Task: estimate the r2SCAN+rVV10 with HSE06 band edges result for a hexagonal Pd₂Si (112̄1)/cubic CdSe (110) Schottky contact (remark: this method failed a lab check: a barrier's change between two metals on one substrate).
Answer: Schottky barrier Φ_n 0.0400 eV and Schottky barrier Φ_p 1.35 eV